A calcium substitutional on zinc (CaZn) in zinc indium gallium oxide ZnInGaO4 (R3m, no. 160) was studied in r²SCAN (remark: this charge state isn't settled), where its nearest-neighbour distance dNN of Ca (neighbour: O), charge 0 equals 2.16 Å and its off-center distance of the Ca dopant, charge state 0 equals 0.01 Å.